EuBi$_{2}$O$_{4}$Br (P4/mmm) by r2SCAN => effective hole mass parallel to the ab plane 4.4 m₀, m*$_{h}$,∥c 12 m₀
Ca$_{2}$InGa$_{2}$ (Cmmm) by r2SCAN => formation energy per atom -0.53 eV per atom
Ag2ScTe3 (P21/m) by r2SCAN+rVV10 => bulk resistivity times mean free path along the axis where the product is largest 104 ×10⁻¹⁶ Ω m²
Li10N3Cl (P-6m2) by r2SCAN => volume per atom 12.7 Å³ per atom
Y$_{6}$AsP$_{2}$Se$_{3}$ (C2/m) by r2SCAN => unscreened free-electron (Drude) plasma energy 4.02 eV, lowest of the three principal unscreened plasma energies 3.38 eV, first (lowest) plasmon energy 1.77 eV, width of the transparent window on the high-energy side of the plasmon 0.40 eV, solar absorptance at zero transmittance 55 %, daylight transmission at 10 nm thickness 78 %
SrCu$_{2}$AgSb$_{2}$ (P$\bar{3}$m1) by r2SCAN => 5p orbital population per Sb atom (occupied states) 4.3, band center ε_5p − E$_{F}$ of occupied Sb states -2.80 eV
Sc$_{2}$Nb$_{3}$Si$_{4}$ (Pnma) by r2SCAN => elastic stiffness C44 117 GPa, elastic stiffness C55 97.8 GPa, elastic stiffness C66 89.3 GPa
CaFeSi3 (I4mm) by r2SCAN => CIELAB lightness L* 77, CIE 1976 a* coordinate 2, CIELAB b* 5, metric chroma C*$_{ab}$ 5
Au$_{4}$ZnBi (P4/mmm) by r2SCAN => ε″ (interband, 0.5 eV) 103, ε″ (interband, 0.75 eV) 78, ε″ (interband, 1 eV) 72, ε″ (interband, 1.25 eV) 45, ε″ (interband, 1.5 eV) 30, ε″ (interband, 2 eV) 14
BaSr$_{2}$CrO$_{5}$ (I4/mcm) by r2SCAN+U => effective hole mass parallel to the ab plane 20 m₀
C$_{11}$H$_{9}$BrO$_{4}$ (P2$_{1}$) by r2SCAN + SOC => valence-band spin splitting Δ$_{v}$ 0.00 meV, spin-splitting energy ΔE (CB) 0.00 meV
NaInHfCl$_{6}$ (P$\bar{3}$1c) by r2SCAN+rVV10 => energy above the ground-state hull 33 meV per atom, cohesive energy of the solid 3.96 eV per atom, ρ$_{calc}$ 3.36 g/cm^3, energy of formation including the spin-orbit interaction -1.916 eV per atom
K3Nd2TmSe6 (C2/m) by r2SCAN+rVV10 shifted to the HSE06 gap => n(589 nm, E ⊥ ab) 2.31, RI at 589 nm (along b) 2.50, refractive index along the a axis at 589 nm 2.50
NbAg$_{2}$Au$_{8}$ (C2/m) by r2SCAN => ε″ (interband, 0.5 eV) 49, ε″ (interband, 0.75 eV) 42, ε″ (interband, 1 eV) 44, ε″ (interband, 1.25 eV) 41, ε″ (interband, 1.5 eV) 42, ε″ (interband, 2 eV) 36
Hf$_{2}$NbPt (P4/mmm) by r2SCAN => average QTAIM charge of Hf 1.15 e, average QTAIM charge of Nb -0.47 e, average QTAIM charge of Pt -1.83 e
SrCa$_{2}$Cu$_{9}$ (R$\bar{3}$m) by r2SCAN => plasma frequency ω$_{p}$ 4.16 eV, Fermi velocity v$_{F}$ (rms) 4.94 ×10⁵ m/s, interconnect figure of merit ρλ 16.2 ×10⁻¹⁶ Ω m², smallest intraband plasma frequency 3.85 eV, largest principal plasma frequency 4.73 eV, electrical resistivity times electron mean free path (ρ·λ) for transport along the best axis 13.8 ×10⁻¹⁶ Ω m²